First-principles data

formula & symmetry & system & theory & remark & result \\
\hline
Pt$_2$Pd$_2$Ni$_5$(001) & C2/m & d$_{slab}$ = 11.0 Å & optPBE-vdW & doubtful: it includes the strain energy of another functional's geometry & surface energy 1.76 J/m² \\
Ti$_2$Rh(001) & I4/mmm & d$_{slab}$ = 19.4 Å & optB86b-vdW & doubtful: it includes the strain energy of another functional's geometry & surface energy 2.92 J/m² \\
KN$_2$O$_2$SF$_5$ & P2$_1$/m & Se-on-S substitution, 1 in every 4 substituted & BEEF-vdW & doubtful: it includes the strain energy of another functional's geometry & substitution energy 0.33 eV \\
MgY2S3 & - & (100) film, about 8 Å thick ({110} on the underlying cubic axes), with Dy for the outermost Y & DFT (PBEsol) & - & magnetic moment 0.80 μB per atom \\
CaMgGe(001) & Pnma & d$_{slab}$ = 4.1 Å & MS-B86bl & - & electron affinity 1.99 eV \\
Cd$_2$SSe & Cm & neutral Li in an interstitial position, 32-atom supercell, referenced to the pure elements & r2SCAN+SOC & doubtful: it includes the strain energy of another functional's geometry & formation energy -0.05 eV \\
Sb$_4$S$_3$Te$_3$ & P2/m & 2D form, 2-layer stack & HSE06+D3(BJ) & doubtful: the cells may differ in a second way, such as a distortion that only some of them made, so their differences needn't come from the stated change & calculated band gap 0.36 eV \\
Sc6S5 & C2/m & - & DFT-LDA & doubtful: it includes the strain energy of another functional's geometry & formation energy -2.03 eV per atom \\
MgIn$_2$ & C2/c & - & vdW-DF3-opt1 & - & density of states within about 0.4 eV of the Fermi level 0.404 states/eV per atom \\
Sr$_2$CdAsSb & Cmc2$_1$ & - & DFT (PBEsol) & - & calculated widest gap near the Fermi level 0.367 eV; calculated gap between filled and empty levels 0.367 eV \\
SrLa2 & P-3m1 & (10-10) surface, 16.4 Å film & r2SCAN+SOC & - & density of states within about 0.2 eV of the Fermi level 1.434 states/eV per atom \\
Ta$_2$Ru$_5$Al$_3$ & P$\bar{1}$ & neutral Al on the Ta site, 30-atom supercell, referenced to the pure elements & r2SCAN meta-GGA & - & formation energy 0.12 eV \\
ScZrRuIr & F$\bar{4}$3m & - & DFT (PBEsol) & - & volume 16.6 Å³ per atom \\
ZrNi$_2$Sn & P6$_3$/mmc & - & WC & doubtful: it includes the strain energy of another functional's geometry & formation energy -0.54 eV per atom \\
body-centered cubic V(10$\bar{1}$0) & - & d$_{slab}$ = 11.1 Å & r2SCAN meta-GGA & - & density of states within about 0.2 eV of the Fermi level 1.621 states/eV per atom \\
Pt$_3$CuAl$_6$(11$\bar{2}$0) & P3m1 & d$_{slab}$ = 6.3 Å & r2SCAN+SOC & - & work function 4.70 eV \\
La$_6$Ag$_3$Au & Amm2 & - & MACE-MPA-0 (machine-learned potential) & - & bulk modulus 39 GPa \\
Al$_7$PAs$_6$ & R3m & neutral As vacancy defect (site 6 of 6), 42-atom supercell, referenced to the pure elements & r2SCAN+rVV10 & doubtful: it includes the strain energy of another functional's geometry & formation energy 4.54 eV \\
Cr$_2$Pd$_2$C & - & (10$\bar{1}$1)-oriented film, film thickness ~7 Å, plane indexed on the ordered lattice, Mn replacing the outermost Cr atoms & DFT (PBEsol) & doubtful & work function 4.62 eV \\
CsMnBr$_3$ & P6$_3$/mmc & neutral Mn vacancy defect, calculated in a cell of 30 atoms & DFT (PBEsol) & not the ground state & net spin moment of the cell 23 μB; largest spin moment on one atom 4.337 μB \\
ScPt$_2$Sn & P6$_3$/mmc & - & r2SCAN meta-GGA & - & lattice constant a 4.446 Å; lattice constant c 8.718 Å \\
TiTaAlN & P$\bar{6}$m2 & - & MACE-MPA-0 (machine-learned potential) & - & formation energy -0.96 eV per atom \\
2H graphite (C) & - & substitutional Be dopant (site 1 of 2), 1 in every 48 substituted & r2SCAN+rVV10 & doubtful: the cell's symmetry or starting geometry may have kept it from a lower structure & lattice constant a 2.475 Å; lattice constant c 6.690 Å; mean distance from the doped site to its 3 nearest neighbours 1.576 Å; change in volume per atom 2.536 % \\
MgTaGe & P4/nmm & - & r2SCAN meta-GGA & - & lattice constant a 3.986 Å; lattice constant c 7.008 Å; density 8.286 g/cm³; mean distance to the nearest neighbour 2.734 Å; shortest distance between two atoms 2.730 Å \\
Mo$_3$VS$_4$Te$_4$ & Imm2 & neutral S vacancy defect (next to 3 Mo), calculated in a cell of 24 atoms & HSE06 hybrid DFT & - & density of states within about 0.4 eV of the Fermi level 0.312 states/eV per atom \\
anticotunnite Mg$_2$Si(010) & - & d$_{slab}$ = 8.3 Å & r2SCAN meta-GGA & doubtful & work function 3.73 eV \\
Ta$_2$WCo$_9$ & P$\bar{3}$m1 & - & HSE06 hybrid DFT & - & calculated band gap 0.00 eV \\
Li$_2$PbF$_6$ & R3 & neutral F vacancy defect (site 1 of 2), calculated in a cell of 36 atoms & HSE06 hybrid DFT & - & mean outward shift of the defect site's first shell of neighbours 0.217 Å; largest shift of a host atom 0.490 Å \\
Zn$_2$GaPN$_4$(100) & I$\bar{4}$ & d$_{slab}$ = 4.5 Å & HSEsol & - & ionization energy 6.16 eV \\
Si$_8$Ge$_5$Sn$_3$ & P1 & - & HSE06 hybrid DFT & - & density of states within about 0.4 eV of the Fermi level 0.047 states/eV per atom \\
Pd5Ag7Sn3Sb & Pm & - & SOGGA & - & density of states within about 0.4 eV of the Fermi level 0.390 states/eV per atom \\
ScCoP & Pnma & - & HSE06 hybrid DFT & - & calculated band gap 0.00 eV \\